Computed values

| Compound | Case | Theory | Remark | Vertical offset Δz from the highest non-H atom of the pre-adsorption surface [angstrom] |
|---|---|---|---|---|
| am-SiO2 with a surface concentration of 4.1 Si-CH3 moieties per nm² | C atom (in a molecule with no bond to the surface; bonded to N and 2 C; C-N 1.36 Å, C-C 1.39 to 1.41 Å) of intact adsorbed benzotriazole, surface coverage 0.69 nm⁻² | r²SCAN+rVV10 | one small patch, and a learned potential made the glass | -1.6 |